First-principles data

crystal  system  theory  remark  energy change on dissociation at 0 K [eV]
gas-phase dissociation PtMe3(OH)⁺ (rearranged) → PtMe2(OH)⁺ + CH3  -  ωB97M-V//ωB97X-D3(BJ)  not checked against measurements  2.24
gas-phase fragmentation of the ReO₂Cl₃⁻ anion to ReO₂Cl₂⁻ and atomic chlorine  -  ωB97M-V//ωB97X-D3(BJ)  not checked against measurements; far from the other functionals  2.79
gas-phase dissociation GaMe(NCO)⁺ → Ga(NCO) + CH3⁺  -  ωB97M-V//ωB97X-D3(BJ)  not checked against measurements  3.73
gas-phase dissociation CHF2CH2⁻ (in loosely held pieces) → CH2=CF2 + H⁻  parent molecule: 2,2-difluoroethyl radical  ωB97M-V//ωB97X-D3(BJ)  not checked against measurements  2.61
gas-phase elimination of an atomic fluorine anion from MoF₅(NH₂)⁻ to leave MoF₄(NH₂)  -  ωB97M-V//ωB97X-D3(BJ)  not checked against measurements  3.43
elimination of neutral CO from gaseous Mo(CO)₅(OH₂)⁻ (a loosely bound anionic complex) to form Mo(CO)₄(OH₂)⁻  -  ωB97M-V//ωB97X-D3(BJ)  not checked against measurements  1.63
gas-phase dissociation AlMe2(SH)⁺ → AlMe2 + SH⁺  -  ωB97M-V//ωB97X-D3(BJ)  not checked against measurements  5.46
gas-phase elimination of an atomic chlorine anion from TiFCl₂⁻ to leave TiFCl  -  ωB97M-V//ωB97X-D3(BJ)  not checked against measurements  2.86
dissociation of rearranged MoSCl₄⁺ into MoSCl₃⁺ and Cl in the gas phase  -  ωB97M-V//ωB97X-D3(BJ)  not checked against measurements; unsure, as CCSD(T) disagrees  1.45
the gas-phase dissociation MgCp(SH)⁻ → Mg(SH) + Cp⁻  -  ωB97M-V//ωB97X-D3(BJ)  not checked against measurements  2.01
the gas-phase dissociation OsI3⁻ → OsI2 + I⁻  -  ωB97M-V//ωB97X-D3(BJ)  not checked against measurements  2.26
gas-phase dissociation C3H6⁺ → allyl⁺ + H  parent molecule: propene, allyl: allyl radical  ωB97M-V//ωB97X-D3(BJ)  not checked against measurements  2.27